DFT results

Task: estimate the DFT-PBEsol result for a neutral vacant nitrogen site (next to 4 Ti and 2 Zr) in ordered Zr0.5Ti0.5N (space group #123) (32-atom simulation cell, +1.5% equibiaxial strain parallel to (001)).
Answer: mean outward shift of the defect site's first shell of neighbours 0.131 Å and largest shift of a host atom 0.177 Å

Task: estimate the DFT-PBEsol result for antifluorite Mg2Sn (space group #225).
Answer: lattice constant a 6.742 Å, density 3.627 g/cm³, mean distance to the nearest neighbour 2.919 Å and shortest distance between two atoms 2.919 Å
In the lab, it shows a = 6.765 Å (antifluorite, 298 K) and a density of 3.66 g/cm³ (300 K).